Computed values

With PBEsol, we obtain for SrPd3P (No. 6) a N(E) within ~0.4 eV of E_F of 0.406 states/eV per atom. With r2SCAN, we obtain for the Pt8Ag (100) surface (No. 139) (15.1 Å film) an average nearest-neighbor distance of 2.693 Å, a slab thickness between the outermost nuclei of 13.62 Å and a minimum interatomic distance of 2.666 Å. Calculations on the Ta2Ni2GeSi (010) surface (No. 26) (21.2 Å film) with HSE06 yield a calculated band gap E_g of 0.00 eV. Calculations on LaMo11Ir4 (No. 71) (close pair) with r2SCAN yield a minimum La–La separation of 2.691 Å.